HSE06 ΔSCF on r2SCAN+rVV10 geometries run on dehydrated amorphous SiO₂ surface exposing strained silicon atoms and bearing 1.4 free OH groups per square nanometer, C atom (bonded to 2 H and 2 C; the higher in binding energy of 2 such) of intact adsorbed BuSH, coverage 0.69 per nm² (remark: its lab check passed, but had no case like this; one small patch, and a learned potential made the glass; the surface is metastable, as it has a lower form) finished: core-level C 1s binding energy (from the vacuum level of the adsorbate-free surface, calibrated to one measured line) = 291.25 eV